Simulation summary

[r2SCAN] Cs4(O2)6Br (space group Im-3, cubic): electron DOS effective mass = 2.8 m₀, effective density of states in the conduction band at room temperature = 1.2e+20 per cm³, E(next same-spin CB) − E(lowest CB) = 0.01 eV, energy separation to the opposite-spin conduction band minimum = 0.62 eV, mh* = 2.7 m₀, hole density-of-states effective mass = 2.9 m₀
[r2SCAN] BaCaMgF6 (space group P-31c): electron DOS effective mass = 0.56 m₀, effective density of states in the conduction band at room temperature = 1.1e+19 per cm³, ΔE to next CB = 1.07 eV, mh* = 11 m₀, hole density-of-states effective mass = 10 m₀, effective density of states in the valence band at room temperature = 8e+20 per cm³